Computed values

[r²SCAN] TiMn2Al (space group P4/mmm), neutral Ti vacancy, 32-atom cell, from the pure elements (remark: doubtful): defect formation energy = 2.7 eV
[r²SCAN] rhombohedral Ga2InLa4 (space group R-3m): density of states within about 0.4 eV of the Fermi level = 0.890 states/eV per atom
[r²SCAN] tetragonal CoRu3Sc4 (space group I4/mmm), C(i)^× defect, supercell size: 32 atoms, reference: pure elements (remark: doubtful): defect formation energy = -0.1 eV
[r²SCAN] tetragonal CaCo4P2 (space group P4_2/mnm), Zr(Ca) defect, on 1 of 4 sublattice sites: substitution energy = -1.0 eV
[r2SCAN+rVV10] monoclinic NbS8Se2W4 (space group Cm), sheet, 2 ML: density of states within about 0.2 eV of the Fermi level = 0.242 states/eV per atom
[GGA-PBEsol] Ag2In9Pb (space group C2/m), far pair: density of states within about 0.4 eV of the Fermi level = 0.426 states/eV per atom
[LDA] trigonal IrPtRhY3Zn3 (space group P3), Rh(i)^× defect, supercell size: 27 atoms, reference: pure elements (remark: doubtful: it includes the strain energy of another functional's geometry): defect formation energy = 0.8 eV
[HSE06] Zr2AlN (space group R-3m), (11-20) surface, 6.4 Å film: density of states within about 0.2 eV of the Fermi level = 0.428 states/eV per atom
[MACE-MPA-0 (machine-learned potential)] HgZn2S3 (space group Imm2), (100) surface, 5.8 Å film: surface energy = 0.3 J/m²
[vdW-DF-cx] monoclinic Al3N7Sc4 (space group Cm), V(Al)^× defect (site 1 of 3), 42 atoms/cell: largest spin moment on one atom = 0.134 μB
[mBEEF] cubic AlLaMgY (space group F-43m), Ba(La) defect, on 1 of 8 sublattice sites (remark: doubtful: it includes the strain energy of another functional's geometry): substitution energy = 1.1 eV
[optPBE-vdW] RbZnP (space group P63/mmc), (11-20) surface, 6.1 Å film: electron affinity = 2.9 eV
[r2SCAN+rVV10] IrNi7GeSi7 (space group Pm), Zn substituting for Ni (site 7 of 7), 1 in 14: density of states within about 0.4 eV of the Fermi level = 0.285 states/eV per atom
[LC-ωPBE] hexagonal AsLi3 (space group P6_3/mmc), Ar(i)^× defect, 24 atoms/cell: theoretical widest gap near the Fermi level = 5.027 eV, theoretical gap between filled and empty levels = 5.027 eV
[HSE06] orthorhombic Br4FeNa2 (space group Cmmm), Cl(Br) defect (5-fold site), 6.25% Cl-doped: lattice constant a = 8.582 Å, lattice constant b = 11.67 Å, lattice constant c = 4.006 Å, mean distance from the doped site to its 5 nearest neighbours = 2.807 Å, change in volume per atom = -1.142 %
[rVV10] monoclinic Mn2S6Sn (space group C2/m), V(S)^× defect (next to 3 Mn), 27 atoms/cell: net spin moment of the cell = 17.93 μB, largest spin moment on one atom = 2.990 μB
[GGA-PBEsol] rhombohedral BeS5Zn4 (space group R3m), (11-20)-oriented surface, film thickness 5.6 Å: ionization potential = 6.1 eV
[HSE06] trigonal InScZn (space group P31m), Ag(Zn) defect (next to 3 In and 6 Sc), on 1 of 9 sublattice sites: density of states within about 0.4 eV of the Fermi level = 0.503 states/eV per atom
[r2SCAN+SOC] tetragonal C5HfTa4 (space group I4/m): density of states within about 0.2 eV of the Fermi level = 0.277 states/eV per atom
[SG4] monoclinic Pb7S5Se2 (space group C2/m), Sn(Pb) defect (site 1 of 4), on 1 of 21 sublattice sites: theoretical widest gap near the Fermi level = 0.262 eV, theoretical gap between filled and empty levels = 0.262 eV
[r2SCAN+D3(BJ)] CuSnO3 (space group Pmma): energy of formation = -1.2 eV per atom
[rVV10] monoclinic Ge3Sb2SeTe5 (space group Cm), Ge(Te)^× defect (site 1 of 5), 33 atoms/cell: density of states within about 0.4 eV of the Fermi level = 0.376 states/eV per atom
[GGA-PBEsol] cubic Cl6Rb2Re (space group Fm-3m) (remark: not the ground state): energy of formation = -1.4 eV per atom
[GGA-PBEsol] monoclinic Pt3Ti2Zn (space group C2/m): theoretical band gap = 0.0 eV